Within LDA (VWN), CaAgSeCl (space group R-3m) is found to have a mean electron effective mass of 0.29 m_e.
BaYAgS2Se (space group Cmcm) was studied in r²SCAN, where its mean electron effective mass equals 0.78 m_e.
Within TM, ScGaAlN3 (space group P3m1) is found to have a mean electron effective mass of 0.47 m_e.
InGaAl2Sb4 (space group Amm2) was studied in r²SCAN, where its mean electron effective mass equals 0.07 m_e.
manganese niobate (MnNb2O6) (space group C2/m) was studied in PBEsol+U, where its mean electron effective mass equals 1.42 m_e.
Within r²SCAN+SOC, FrLiZnTeSe (space group C2221) is found to have a mean electron effective mass of 0.19 m_e.
Within r²SCAN, Sr3SeTe2 (space group P-3m1) is found to have a mean electron effective mass of 0.37 m_e.
InPOS3 (space group P1) was studied in HSE06, where its mean electron effective mass equals 0.50 m_e.
Within r²SCAN+SOC, BiMoN3 (space group Pmc21) (remark: doubtful) is found to have a mean electron effective mass of 0.85 m_e.
Within r²SCAN, Cs6OTe2 (space group P-3m1) is found to have a mean electron effective mass of 0.37 m_e.
zinc silicon nitride (ZnSiN2) (space group R-3m) (+1.6% uniaxial deformation along [0001]) was studied in PBEsol+D3(BJ), where its mean electron effective mass equals 0.45 m_e.
ZrRuFeSi (space group F-43m) was studied in HSE06 (remark: doubtful), where its mean electron effective mass equals 1.16 m_e.
LiRhS2 (space group P-3m1) was studied in TASK, where its mean electron effective mass equals 0.63 m_e.
NaAcSbH (space group P-6m2) was studied in r²SCAN, where its mean electron effective mass equals 0.27 m_e.
MgGa2S3Se (space group P1) was studied in r²SCAN, where its mean electron effective mass equals 0.27 m_e.
Within PBEsol, BiSbOSe2 (space group Cmc21) is found to have a mean electron effective mass of 0.28 m_e.
Si3Ge2Sn (space group Imm2) was studied in TASK, where its mean electron effective mass equals 0.31 m_e.
MgAu2SiSe4 (space group I-42m) was studied in r²SCAN (remark: doubtful: the gap is so narrow that the bands may be inverted), where its mean electron effective mass equals 0.06 m_e.
Within r²SCAN+rVV10, MgZn4S4Te (space group R3m) is found to have a mean electron effective mass of 0.19 m_e.
Ca3SrNb2O9 (space group P-3m1) was studied in PBEsol, where its mean electron effective mass equals 0.73 m_e.
La4S2TeSeH4 (space group C2/m) was studied in r²SCAN+D3(BJ), where its mean electron effective mass equals 0.42 m_e.
Within r²SCAN, ordered Mg0.5Cd0.5As2 (space group F222) (superlattice with 1/1 periodicity) is found to have a mean electron effective mass of 0.17 m_e.
Sc2Br4ICl (space group Cm) was studied in LDA, where its mean electron effective mass equals 1.04 m_e.
Within rMS-RPBEl, BaTiAs2O8 (space group P-3) is found to have a mean electron effective mass of 2.21 m_e.